DFT results

| Compound | Space group | System | Theory | Highest power factor over relaxation time (300 K) [×10¹⁰ W/(m K² s)] | Highest power factor over relaxation time (600 K) [×10¹⁰ W/(m K² s)] | Highest power factor over relaxation time (900 K) [×10¹⁰ W/(m K² s)] |
|---|---|---|---|---|---|---|
| Ca4P6N12S | I-43m, cubic | conduction electrons | r2SCAN + SOC | 4.7 | 13 | 22 |